Simulation summary

- reaction Ru(C2H5)Cp(CO)2* + O* → Ru(C2H5)Cp(CO)* + CO2* on Ru(0001): rev-vdW-DF2 (remark: the saddle is only one stage's, and another may be higher; DFT didn't follow the whole path) length of the breaking Ru-C bond in the transition state 2.02 Å, carbon-oxygen distance in the activated complex (bond being formed) 1.69 Å, imaginary frequency of the transition state (magnitude, rigid slab) 450 cm⁻¹, Bader charge on the adsorbate in the transition state (net) -1.34 e, zero-point vibrational energy correction to the forward reaction barrier -0.01 eV